Calculated properties

- amorphous indium gallium zinc oxide with an atomic ratio of In:Ga:Zn = 1:3:6, Zn atom (bonded to 4 O; 1.72 Å from the defect) at an O vacancy (charge +2; the missing O was bonded to 1 Ga and 3 Zn; nearest metals Zn at 1.7 Å, Ga at 2.3 Å, Ga at 2.6 Å, Zn at 2.8 Å and Zn at 2.8 Å): HSE06 on r2SCAN geometries (remark: such values missed their lab check; a learned potential made the glass; includes a lasting rearrangement of the glass) ⁶⁷Zn C_Q 38.4 MHz